Simulation summary

* Na5WO4N (Cmc2_1): r²SCAN+rVV10 total magnetic moment per atom 0.00 Bohr magnetons per atom
* Ho2GeBr2 (R-3m): HSE06+D3 (remark: 4f moments left out) total magnetic moment per atom 0.00 Bohr magnetons per atom
* potassium arsenide K3As (P6_3/mmc): HSE06+D3 total magnetic moment per atom 0.00 Bohr magnetons per atom
* CuInSiS4 (I-4): DFT-r2SCAN total magnetic moment per atom 0.00 Bohr magnetons per atom
* Sc3Zr2Si3 (P63/mcm): DFT-r2SCAN total magnetic moment per atom 0.00 Bohr magnetons per atom
* ScNiGa3 (Pnma): DFT-r2SCAN total magnetic moment per atom 0.00 Bohr magnetons per atom
* HfZrB4 (Pmmm): DFT-r2SCAN total magnetic moment per atom 0.00 Bohr magnetons per atom
* PrMo2Si2C (P4/mmm): r²SCAN+rVV10 (remark: 4f moments left out) total magnetic moment per atom 0.00 Bohr magnetons per atom